PET-OMAD-S+D3(BJ) (machine-learned potential) run on In4Al2Ga2S3Se5 (space group Pm) finished: formation energy = -0.6 eV per atom
r2SCAN run on Cs2PbSnCl6 (space group Fm-3m) finished: computed band gap = 1.7 eV
PBEsol run on Cd2SSe (space group P3m1), neutral missing selenium atom (V_{Se}) (site 3 of 3), relative to the pure elements, supercell of 36 atoms finished: formation energy = 2.6 eV
PBEsol run on Ag4SeTe (space group Pc), neutral missing silver atom (V_{Ag}) (site 1 of 4), periodic cell with 24 atoms finished: mean outward shift of the defect site's first shell of neighbours = -0.092 Å, largest shift of a host atom = 0.343 Å
HSE06@PBE run on Cd2SeTe (space group P3m1), (11-20)-oriented surface, 9.1 Å slab finished: electron affinity = 4.0 eV
PBEsol run on Co3GaSnS2 (space group R-3m), lead atom occupying a gallium lattice site (Pb_{Ga}), substituted fraction x = 1/4 finished: net spin moment of the cell = 0.996 μB, largest spin moment on one atom = 0.100 μB
SevenNet-0 (machine-learned potential) run on In2Ga2P3As (space group Pmm2), neutral In-on-As antisite, 32-atom cell, from the pure elements finished: formation energy = 1.5 eV
SCAN run on CsNaCl2 (space group R-3m), (11-20) surface, 6.7 Å film finished: computed smallest direct gap = 4.716 eV
r2SCAN run on TaNb3 (space group Fm-3m), (110)-oriented surface, 9.4 Å slab finished: density of states within about 0.2 eV of the Fermi level = 1.300 states/eV per atom
AM05 run on MgCu2-type SrPt2 finished: density of states within about 0.4 eV of the Fermi level = 0.566 states/eV per atom
r2SCAN run on GaAlPSb (space group P3m1), lead atom occupying a gallium lattice site (Pb_{Ga}), substituted fraction x = 1/9 finished: computed gap between filled and empty levels = 0.000 eV
HSE06@PBE run on WSSe (space group P-3m1), two-dimensional crystal, 1L nanosheet (remark: doubtful) finished: ionization potential = 6.0 eV